{"formula": "TaN", "sg": "P-6m2", "case": "unsupported 0.72-nm-thick nanosheet with (0001) faces, made, thickness 5 atomic layers, two Ta-terminated surfaces, plus an ordered top-side O adlayer, areal density 6.7 at./nm², T = 300 K, I ∥ [11-20]", "xc": "DFT (r2SCAN)", "remark": "not checked against measurements; a slightly lower magnetic state may exist", "ballistic conductance normalised to width [G₀/nm]": 7.69, "ballistic conductance per unit area [×10¹⁵ S/m²]": 0.826, "ballistic conductance per area normalized to the bulk value": 23.1, "conductivity normalised by its bulk value at the same constant τ": 20.8}
{"formula": "Cu", "sg": "Fm-3m", "case": "unsupported 2.32-nm-thick nanosheet with (100) faces, made, number of atomic layers: 13, T: 300 K, transport axis: [001]", "xc": "RPBE on rescaled r2SCAN geometries", "remark": "not checked against measurements", "ballistic conductance normalised to width [G₀/nm]": 31.4, "ballistic conductance per unit area [×10¹⁵ S/m²]": 1.02, "ballistic conductance per area normalized to the bulk value": 0.970, "conductivity normalised by its bulk value at the same constant τ": 0.944}